Within DFT-PBEsol, HfAgScS₄ (space group No. 74) is found to have a calculated direct band gap of 0.421 eV.